Simulation summary

When orthorhombic Hf6Zr3O in Cmc21 is calculated with r²SCAN, the density is 10.92 g/cm3, the signed distance to the hull of all other phases (positive above) is 21 meV/atom, the cohesive energy of the solid is 6.40 eV atom⁻¹ and the D(EF) is 0.51 per eV per atom.

We ran r²SCAN on the (100) surface plane of cubic BaSrZnWO6 in F-43m and found that its γ_surf is 1.09 J/m².